{"formula": "(101) face of alpha-cristobalite SiO2 carrying 4.9 hydroxyls per square nanometre as single silanols", "case": "C atom (in a molecule with no bond to the surface; bonded to 2 H, O and C) of intact adsorbed EtOH, coverage = 0.61/nm2", "xc": "r2SCAN ΔSCF on r2SCAN+rVV10 geometries", "remark": "not checked against measurements", "core-level C 1s binding-energy shift (relative to C bonded to 2 H, O and C in gaseous EtOH) [eV]": 0.26, "initial-state part of the C 1s shift (relative to C bonded to 2 H, O and C in gaseous EtOH) [eV]": 0.98, "final-state (screening) part of the C 1s shift (relative to C bonded to 2 H, O and C in gaseous EtOH) [eV]": -0.72}
{"formula": "bare Si(100), with buckled dimers (p(2×2))", "case": "C atom (bonded to 3 H and N; one of 2 alike) of intact adsorbed SiMe3(NMe2), coverage 0.85 per nm²", "xc": "PBEsol ΔSCF on r2SCAN+rVV10 geometries", "remark": "not checked against measurements", "core-level C 1s binding-energy shift (relative to C bonded to 3 H and N in gaseous SiMe3(NMe2)) [eV]": -0.14}
{"formula": "clean Ru(0001) surface", "case": "C atom (bonded to H and 2 C, and to Ru of the surface; one of 4 alike) of intact adsorbed MgCp2, coverage = 0.99/nm2", "xc": "PBEsol ΔSCF on r2SCAN+rVV10 geometries", "remark": "not checked against measurements; partly dissociated, with a bond stretched by over 18%", "core-level C 1s binding-energy shift (relative to C bonded to H, 2 C and Mg in gaseous MgCp2, after adding the adsorbate-free surface's work function) [eV]": -0.76}
{"formula": "baddeleyite-type hafnium oxide", "case": "Si–C complex (Si_Hf–C_O), charge +2, on the O site with 3 Hf at 2.04 to 2.14 Å, atom: C with 2 O at 1.44 to 1.48 Å, 1 Si at 1.84 Å and 1 Hf at 2.41 Å, part of the defect", "xc": "PBEsol ΔSCF on r2SCAN geometries", "remark": "such values missed their lab check", "core-level C 1s binding-energy shift (relative to interstitial C at charge +4) [eV]": -5.91}
{"formula": "clean (10-10) surface of AlN", "case": "C atom (bonded to 3 H and Si; one of 3 alike) of intact adsorbed SiMe3Cl, coverage = 1.08/nm2", "xc": "r2SCAN ΔSCF on r2SCAN+rVV10 geometries", "remark": "not checked against measurements; at best metastable, as a reacted form is lower", "core-level C 1s binding-energy shift (relative to C bonded to 3 H and Si in gaseous SiMe3Cl) [eV]": -0.44, "initial-state part of the C 1s shift (relative to C bonded to 3 H and Si in gaseous SiMe3Cl) [eV]": 0.71, "final-state (screening) part of the C 1s shift (relative to C bonded to 3 H and Si in gaseous SiMe3Cl) [eV]": -1.15}
{"formula": "OH-terminated amorphous Al2O3 (7.2 OH nm⁻²)", "case": "C atom (bonded to N and 2 C; one of 2 alike) of intact adsorbed benzotriazole, coverage = 0.90/nm2", "xc": "HSE06 ΔSCF on r2SCAN+rVV10 geometries", "remark": "not checked against measurements; one small patch, and a learned potential made the glass; the surface is metastable, as it has a lower form", "core-level C 1s binding-energy shift (relative to C bonded to N and 2 C in gaseous benzotriazole, 1.38, 1.40 and 1.41 Å from its heavy neighbours) [eV]": 0.19}
{"formula": "SiO2 on the polar faces of 4H-SiC (model 4)", "case": "C atom (bonded to 1 C at 1.53 Å and 3 Si at 1.98 to 1.99 Å; 1.6 Å from the defect's centre; 3.2 Å into the 4H-SiC from the interface at the C face (000-1) of 4H-SiC) at a Si vacancy (charge +2; 3.9 Å into the 4H-SiC from the interface at the C face (000-1) of 4H-SiC) in a stack", "xc": "HSE06 ΔSCF", "remark": "atoms' shifts narrowly missed their lab check; one small model of the interface; atoms move off their sites", "core-level C 1s binding-energy shift (relative to the same atom without the defect) [eV]": 1.85}
{"formula": "O-covered Mo(110) (0.50 ML, threefold sites, 2×1)", "case": "C atom (in C9H17N2Zr; bonded to 3 H and N; one of 4 alike) of reacted ZrCp(NMe2)3 (split into C9H17N2Zr (on Mo and O) and C2H6N (on Mo)), coverage = 0.89/nm2", "xc": "PBEsol ΔSCF on r2SCAN+rVV10 geometries", "remark": "not checked against measurements; other products may be lower", "core-level C 1s binding-energy shift (relative to C bonded to 3 H and N in gaseous ZrCp(NMe2)3, after adding the adsorbate-free surface's work function) [eV]": -0.66}
{"formula": "4H-SiC", "sg": "P63mc", "case": "S on Si's site, 4H polytype, charge +2, on the Si site with 4 C at 1.88 to 1.89 Å, atom: C with 1 S at 1.80 Å and 3 Si at 1.95 to 1.96 Å, 1.8 Å from the defect", "xc": "HSE06 ΔSCF on r2SCAN geometries", "remark": "such values missed their lab check", "core-level C 1s binding-energy shift (relative to the same site in the perfect crystal) [eV]": 2.38, "core-level C 1s binding-energy shift (relative to the mean over C's sites in the perfect crystal) [eV]": 2.35}
{"formula": "clean Ir(111) surface", "case": "C atom (bonded to 3 H and C; C-C 1.53 Å) of intact adsorbed AlEt3, coverage = 0.98/nm2", "xc": "PBEsol ΔSCF on r2SCAN+rVV10 geometries", "remark": "not checked against measurements; partly dissociated, with a bond stretched by over 18%", "core-level C 1s binding-energy shift (relative to C bonded to 3 H and C in gaseous AlEt3, after adding the adsorbate-free surface's work function) [eV]": -0.67}
{"formula": "clean (110) surface of RuAl", "case": "C atom (in C6H15O3Si; bonded to 2 H, O and C; one of 3 alike) of reacted Si(OEt)4 (split into C6H15O3Si (on Al and Ru) and C2H5O (on Al and Ru)), coverage = 1.00/nm2", "xc": "r2SCAN ΔSCF on r2SCAN+rVV10 geometries", "remark": "not checked against measurements; other products may be lower", "core-level C 1s binding-energy shift (relative to C bonded to 2 H, O and C in gaseous Si(OEt)4, after adding the adsorbate-free surface's work function) [eV]": -0.58, "initial-state part of the C 1s shift (relative to C bonded to 2 H, O and C in gaseous Si(OEt)4, after adding the adsorbate-free surface's work function) [eV]": 1.54, "final-state (screening) part of the C 1s shift (relative to C bonded to 2 H, O and C in gaseous Si(OEt)4, after adding the adsorbate-free surface's work function) [eV]": -2.12}
{"formula": "clean Rh(111) surface", "case": "C atom (bonded to 2 O and C, and to Rh of the surface) of intact adsorbed CF3COOH, coverage = 1.01/nm2", "xc": "r2SCAN ΔSCF on r2SCAN+rVV10 geometries", "remark": "not checked against measurements", "core-level C 1s binding-energy shift (relative to C bonded to 2 O and C in gaseous CF3COOH, after adding the adsorbate-free surface's work function) [eV]": -4.92, "initial-state part of the C 1s shift (relative to C bonded to 2 O and C in gaseous CF3COOH, after adding the adsorbate-free surface's work function) [eV]": -0.80, "final-state (screening) part of the C 1s shift (relative to C bonded to 2 O and C in gaseous CF3COOH, after adding the adsorbate-free surface's work function) [eV]": -4.12}